{"compound": "Ba2O6PbZr", "space_group": "Fm-3m, #225", "method": "DFT (LDA)", "bulk modulus B_0 [GPa]": 155}
{"compound": "AlLa2LuO6", "space_group": "R-3, #148", "method": "DFT-PBEsol", "bulk modulus B_0 [GPa]": 165}
{"compound": "ordered NbS1.25Se0.75", "space_group": "P3m1, #156", "method": "r²SCAN+D3(BJ)", "bulk modulus B_0 [GPa]": 51}
{"compound": "InKO2", "space_group": "P6_3/mmc, #194", "method": "optPBE-vdW", "bulk modulus B_0 [GPa]": 88}